Experiment gives ZnIn2Se4 (phase not stated) a band gap of 1.82 eV (single crystal, photoelectric measurements). When zinc indium selenide (ZnIn2Se4) (P-42m) is calculated with HISS, the calculated band gap is 2.27 eV.

When VCo3Al2 intermetallic (P4/mmm) (-2.4% uniaxial strain along [001]) is calculated with LDA (VWN), the calculated band gap is 0.00 eV.

We ran hybrid DFT (HSE06) on zirconium vanadium nitride (ZrVN2) (Pmma) and found that its calculated band gap is 0.00 eV.

In experiments on unstrained ZnO (P63mc), the band gap is 3.2 eV (bulk). When wurtzite zinc oxide (P6_3mc) (+1.6% biaxial strain in the (10-10) plane) is calculated with DFT (LDA), the calculated band gap is 0.73 eV.